SrH$_{2}$PbO$_{2}$Br$_{2}$ (Cm, No. 8) | GGA-PBEsol | bulk modulus: 30 GPa